First-principles data

| Compound | Space group | Case | measured | Theory | Remark | Result |
|---|---|---|---|---|---|---|
| ZnSc8Hf4Zr2N15 | I4/m | - | - | r²SCAN | - | formation energy per atom -1.99 eV per atom |
| MgCdZnP2 | P3m1 | - | - | HSE06 | - | calculated direct gap E_g^dir 1.76 eV |
| CuPt2O3 | Cccm | (311) surface plane | - | r2SCAN+rVV10 | - | specific surface energy 1.50 J/m² |
| AlSiP | Pmn21 | - | - | r2SCAN+rVV10 | - | formation energy per atom -0.43 eV per atom |
| LiF | P63/mmc | - | LiF (Fm-3m): bulk modulus = 67 GPa (298 K) | r²SCAN | - | bulk modulus B_0 63 GPa |
| Mg2ZnGa4 | I4/mmm | (110) surface plane | - | r²SCAN | - | specific surface energy 0.89 J/m² |
| NiPt4S5 | P42/mmc | - | - | r²SCAN | - | D_calc 9.18 g/cm^3; formation energy ΔE_cp relative to the most competing phases 21 meV/atom; cohesive energy 4.73 eV per atom |
| K2HfReO6 | R-3m | - | - | G₀W₀@r2SCAN | - | G0W0 band narrowing at the Fermi level (r2SCAN starting point) 2 %; r2SCAN+G0W0 occupied QP bandwidth 0.69 eV; G0W0 quasiparticle weight at the Fermi level (r2SCAN starting point) 0.50 |
| FeCo3Si8 | Pm-3m | - | - | r²SCAN | - | bulk modulus B_0 196 GPa |
| Ti3SnO8 | C2/m | (20-1) surface plane | - | r²SCAN | - | ionisation energy 8.56 eV |
| chalcopyrite MgSnP2 | - | - | - | r2SCAN+rVV10 | - | bulk modulus B_0 64 GPa |
| Sc2PdAg | Fm-3m | - | - | PBEsol | - | bulk modulus B_0 108 GPa |
| Sr4HfO6 | R-3c | - | - | r²SCAN | - | V/N 15.7 Å^3/atom |
| Cs2HgSiTe4 | C2/c | - | - | r2SCAN+rVV10 | - | formation energy per atom -0.69 eV per atom |
| La4MgRu | F-43m | - | - | r²SCAN | - | modulus of rigidity (G) 16 GPa; Young modulus 42 GPa |
| Ta3B2 | Cmmm | spin-orbit: if heavy | - | the Boltzmann equation for a metal (r2SCAN, scaled by Ziman's formula, with PBEsol's spin-orbit correction) | - | r2SCAN Ziman electron-phonon resistivity at 77 K, SOC-corrected where applicable 1.38 uOhm cm |
| YGe2Si6O | R-3m | (10-11) surface plane | - | r²SCAN | perhaps lowered by a distortion | specific surface energy 1.58 J/m² |
| Cr2O5 | C2/c | - | - | r²SCAN | - | formation energy per atom -1.74 eV per atom |
| Ra2GeO4 | Pnma | - | - | r²SCAN | - | V/N 18.1 Å^3/atom |
| Li4PbTe3 | R-3m | - | - | HSE06 | - | calculated direct gap E_g^dir 2.36 eV |
| Li2MgGe3 | Cmcm | (130) surface plane | - | r2SCAN+rVV10 | - | E_vac − E_F 3.96 eV |
| Cd4Mn5SbTe8 | I-4m2 | (332) surface plane | - | r2SCAN+rVV10 | - | specific surface energy 0.45 J/m² |
| ScSbSe3 | R3m | - | - | vdW-DF-cx | - | net spin moment 0.00 μB per atom |
| Ag2In2SeS3 | C2 | - | - | r2SCAN+rVV10 | - | largest longitudinal-mode acousto-optic figure of merit 21.90 10⁻¹⁵ s³/kg; maximum n⁷p²/(ρv) for Brillouin scattering 401 10⁻⁹ m² s/kg; pressure derivative of the average refractive index (dn/dP) -0.53 10⁻³ per GPa; maximum stress-optic constant C 63.24 per TPa |
| K3Na3Sc2In4O12 | C2/m | - | - | HSEsol | - | V/N 12.8 Å^3/atom |
| IrOs2Te6 | Pbca | - | - | r2SCAN, harmonic | - | upper limit of the r2SCAN phonon spectrum 206 cm^-1; lowest r2SCAN vibrational frequency among modes that double the unit cell (negative for an imaginary mode) 23 cm^-1; upper-to-lower edge frequency ratio of the lowest phonon band gap (r2SCAN, 1 if no gap) 1; single-axis r.m.s. atomic displacement √⟨u²⟩ of Te at T = 0 K (r2SCAN meta-GGA) 0.0314 angstrom; average vibrational frequency of Te (r2SCAN) 152 cm^-1; r²SCAN average force constant of tellurium 188 N/m |
| InSb3O6 | P21 | - | - | r2SCAN+rVV10 | - | D_calc 5.69 g/cm^3; formation energy ΔE_cp relative to the most competing phases 102 meV/atom; cohesive energy 4.28 eV per atom |
| BaPdP2O7 | Pnma | - | - | r2SCAN+rVV10 | - | bulk modulus B_0 39 GPa |
| Sn2GeAs2 | R-3m | - | - | optB86b-vdW | - | net spin moment 0.00 μB per atom |
| Rb2SrBeI4Br2 | Cmc21 | - | - | r²SCAN | - | D_calc 3.69 g/cm^3; formation energy ΔE_cp relative to the most competing phases 36 meV/atom; cohesive energy 3.09 eV per atom |
| HfOS | P213 | - | - | r²SCAN | - | modulus of rigidity (G) 65 GPa; Young modulus 170 GPa |
| BaGeTeO6 | P312 | - | - | r²SCAN | - | D_calc 5.44 g/cm^3; formation energy ΔE_cp relative to the most competing phases -55 meV/atom; cohesive energy 4.76 eV per atom |